First-principles data

Within r²SCAN, monoclinic Y2MgCo5Ni4 (Cm) is found to have a D_calc of 7.28 g cm⁻³, an energy relative to competing phases of 47 meV per atom, an E_coh of 4.52 eV per atom and a DOS(E_F) of 0.65 per eV per atom.
monoclinic ScMoSbO6 (C2/c) was studied in r2SCAN+rVV10, where its D_calc equals 5.22 g cm⁻³, its energy relative to competing phases equals 40 meV per atom and its E_coh equals 5.77 eV per atom.
triclinic Hg4SiO4 (P-1) was studied in r2SCAN+rVV10, where its D_calc equals 9.58 g cm⁻³, its energy relative to competing phases equals 30 meV per atom and its E_coh equals 3.35 eV per atom.
Within r2SCAN+U, tetragonal Al2VO4 (I-42d) is found to have a D_calc of 4.18 g cm⁻³ and an energy relative to competing phases of 44 meV per atom.